DFT results

Calculations on RbTlIBr in P4/mmm with r2SCAN+rVV10 yield a quadrupole coupling size (Br) of 47.3 MHz and a highest NQR line (Br) of 23.7 MHz.

Calculations on Mg2TaRh5B2 in P4/mbm with r2SCAN yield a quadrupole coupling size (Ta) of 952 MHz, a highest NQR line (Ta) of 204 MHz, a field gradient Vzz (B) of -0.21 ×10²¹ V/m², a field gradient's asymmetry (B) of 0.22, a quadrupole coupling size (B) of 0.202 MHz and a highest NQR line (B) of 0.102 MHz.

Calculations on LaUO2I2 in P4mm with r2SCAN+rVV10 yield a quadrupole coupling size (O) of 0.522 MHz and a highest NQR line (O) of 0.156 MHz.

Calculations on VFe6Co in P4/mmm with r2SCAN yield a quadrupole coupling size (Co) of 4.31 MHz and a highest NQR line (Co) of 0.924 MHz.

With r2SCAN, we obtain for HfZrFe10 in Pmmm a quadrupole coupling size (Zr) of 42.8 MHz and a highest NQR line (Zr) of 12.8 MHz.

With r2SCAN, we obtain for NbCo3In2 in P4/mmm a quadrupole coupling size (In) of 109 MHz and a highest NQR line (In) of 18.1 MHz.

With r2SCAN, we obtain for Hf2Zr3Ga3 in P6_3/mcm a quadrupole coupling size (Zr) of 29.6 MHz, a highest NQR line (Zr) of 8.86 MHz, a field gradient Vzz (Ga) of 5.57 ×10²¹ V/m², a field gradient's asymmetry (Ga) of 0.06, a quadrupole coupling size (Ga) of 23.1 MHz and a highest NQR line (Ga) of 11.5 MHz.

Calculations on CsNa2BO3 in Pmmn with r2SCAN yield a quadrupole coupling size (Na) of 1.81 MHz, a highest NQR line (Na) of 0.985 MHz, a field gradient Vzz (B) of 2.66 ×10²¹ V/m², a field gradient's asymmetry (B) of 0.08, a quadrupole coupling size (B) of 2.61 MHz and a highest NQR line (B) of 1.31 MHz.